Simulation summary

LDA predicts that ZrFe5B2 (space group Immm) (spins ferromagnetic) has an energy of formation of -0.4 eV per atom. r2SCAN predicts that CaCuF6 (calcium copper fluoride) (space group R-3, rhombohedral) (remark: doubtful: it includes the strain energy of another functional's geometry) has an energy of formation of -2.3 eV per atom.